Simulation summary

cuprite (dicopper oxide), palladium-on-copper substitution (Pd_Cu) | DFT-HSE06 | shortest Pd–O separation, defect charge +1 1.98 Å | Δr(Pd) from the lattice site, q = +1 0.00 Å | shortest Pd–O separation, defect charge 0 2.03 Å | Δr(Pd) from the lattice site, q = 0 0.00 Å | shortest Pd–O separation, defect charge -1 2.06 Å | Δr(Pd) from the lattice site, q = -1 0.01 Å
bixbyite yttrium(III) oxide, palladium in an interstitial position (Pd_i) | DFT-HSE06 | shortest Pd–O separation, defect charge +4 2.03 Å | shortest Pd–O separation, defect charge +3 2.06 Å | shortest Pd–O separation, defect charge +2 2.25 Å | shortest Pd–O separation, defect charge +1 2.27 Å | shortest Pd–O separation, defect charge 0 1.99 Å | shortest Pd–O separation, defect charge -2 2.41 Å
anatase titanium(IV) oxide (I41/amd, No. 141), palladium in an interstitial position (Pd_i) | DFT-HSE06 | shortest Pd–O separation, defect charge +4 1.94 Å | shortest Pd–O separation, defect charge +2 1.99 Å | shortest Pd–O separation, defect charge +1 2.12 Å | shortest Pd–O separation, defect charge 0 2.09 Å
zirconium oxide (Pca21, No. 29), palladium-on-zirconium substitution (Pd_Zr) | DD-RSH-CAM | shortest Pd–O separation, defect charge -1 2.02 Å | Δr(Pd) from the lattice site, q = -1 0.29 Å | shortest Pd–O separation, defect charge -2 2.17 Å | Δr(Pd) from the lattice site, q = -2 0.24 Å | shortest Pd–O separation, defect charge -3 2.14 Å | Δr(Pd) from the lattice site, q = -3 0.35 Å
alpha-Ga2O3 (R-3c), Pd on Ga's site | DD-RSH-CAM (remark: this charge state isn't settled) | shortest Pd–O separation, defect charge 0 2.00 Å | Δr(Pd) from the lattice site, q = 0 0.10 Å | shortest Pd–O separation, defect charge -1 2.12 Å | Δr(Pd) from the lattice site, q = -1 0.01 Å
rutile tin(IV) oxide (P42/mnm, No. 136), palladium in an interstitial position (Pd_i) | DD-RSH-CAM | shortest Pd–O separation, defect charge +4 1.91 Å | shortest Pd–O separation, defect charge +3 1.91 Å | shortest Pd–O separation, defect charge +2 1.93 Å | shortest Pd–O separation, defect charge +1 2.03 Å
o-hafnium dioxide (Pca21, No. 29), palladium-on-hafnium substitution (Pd_Hf) | DFT-r2SCAN | shortest Pd–O separation, defect charge -3 2.11 Å | Δr(Pd) from the lattice site, q = -3 0.45 Å | shortest Pd–O separation, defect charge -4 2.06 Å | Δr(Pd) from the lattice site, q = -4 1.16 Å
A-lanthanum(III) oxide, palladium-on-lanthanum substitution (Pd_La) | DFT-r2SCAN (remark: this charge state isn't settled) | shortest Pd–O separation, defect charge +3 1.93 Å | Δr(Pd) from the lattice site, q = +3 0.67 Å